Simulation summary

formula	space group	system	method	remark	result
hexagonal Y3Ir2AgIn3	P-62m	under 4 GPa pressure	PET-OMat-S (machine-learned potential)	-	atomic volume 21.2 Å³ per atom
Ta3Nb2WC6	P3m1	-	r2SCAN	-	atomic volume 11.1 Å³ per atom
orthorhombic Ti3MoPb2	Cmmm	-	SevenNet-l3i5 (machine-learned potential)	-	Voigt–Reuss–Hill shear modulus 20.88 GPa; aggregate Young's modulus Y (VRH) 58.03 GPa; νH 0.390; longitudinal wave velocity of the polycrystalline aggregate 3.463 km/s; speed of sound (shear waves, polycrystal) 1.472 km/s; elastic Debye temperature θD 186.4 K
cubic PdFe	Pm-3m	-	EAM (force field)	not the ground state	bulk modulus K 170 GPa
orthorhombic Ga2GeS5	Cmcm	-	LDA	-	calculated bandgap energy 0.87 eV
cubic Ba2NbIrO6	Fm-3m	-	LDA	without LO-TO splitting	top zone-centre optical mode 804 cm⁻¹
trigonal Cs2NaVI6	P-3m1	-	r2SCAN	-	magnetization M 0.20 μB/atom
tetragonal Ni8B3C	P422	under biaxial strain of -1.2% in the (110) plane	PBEsol	-	D(E) averaged from about 0.4 eV below to about 0.4 eV above EF 0.628 states/eV per atom; energy relative to the unstrained structure 3.642 meV/atom; average in-plane normal stress (+ tensile, − compressive) -5.880 GPa
cubic RhCo7	Fm-3m	-	PBEsol	-	D(E) averaged from about 0.2 eV below to about 0.2 eV above EF 1.270 states/eV per atom; spin polarisation in the vicinity of the Fermi level -57.61 %; Voigt–Reuss–Hill shear modulus 116.2 GPa; aggregate Young's modulus Y (VRH) 299.6 GPa; elastic tensor component C11 330.7 GPa; elastic tensor component C12 190.3 GPa
cubic NiIr3Ga4	Im-3m	-	PET-OMat-S (machine-learned potential)	-	atomic volume 14.0 Å³ per atom
orthorhombic FeCoPd2	Pmmm	-	SevenNet-l3i5 (machine-learned potential)	-	atomic volume 13.4 Å³ per atom
tetragonal Ni8Zn	I4/mmm	-1% strain applied along the [110] axis	PBEsol	-	D(E) averaged from about 0.2 eV below to about 0.2 eV above EF 1.551 states/eV per atom; spin polarisation in the vicinity of the Fermi level -69.02 %; largest single-site spin moment (m_max) 0.508 Bohr magnetons; energy relative to the unstrained structure 0.507 meV/atom; stress along the uniaxial loading direction (positive for tension) -1.544 GPa